{"compound": "Mg2VO3", "space_group": "I4/mmm", "system": "temperature: 300, mass of: V, mass: 24.3", "method": "Boltzmann equation in r2SCAN, with V's mass set to 24.3", "mean phonon Γ/ω at 300 K (r2SCAN BTE, atomic mass of one species altered) [%]": 0.72, "share of κ_lat due to interband phonon tunnelling at 300 K (r2SCAN, Boltzmann equation, mass substitution on one element) [%]": 1.35, "four-phonon contribution to the total scattering rate of heat-carrying phonons at 300 K with one element's mass modified (BTE, r2SCAN) [%]": 10.1, "phonon MFP at 50% κL accumulation at 300 K from the r2SCAN BTE with the atomic mass of one element modified [nm]": 28.3}
{"compound": "GeSiBr", "space_group": "P-3m1", "system": "temperature: 300, bands: hse06, carriers: electrons, doping: 19", "method": "r2SCAN's bands fitted to HSE06's (with spin-orbit coupling)", "band-gap energy of the bands employed, from HSE06 with spin-orbit coupling (SOC) [eV]": 1.19}
{"compound": "Si3(BO3)4", "space_group": "I-43d", "method": "DFT-r2SCAN", "elastic shear modulus [GPa]": 13, "Young's modulus [GPa]": 33}
{"compound": "Dy6ReO12", "space_group": "P21/c", "method": "Boltzmann equation in r2SCAN", "relative coherence contribution to the lattice thermal conductivity at 300 K (BTE, r2SCAN) [%]": 15.90, "average frequency-normalised phonon broadening at 300 K at the r2SCAN level [%]": 2.3}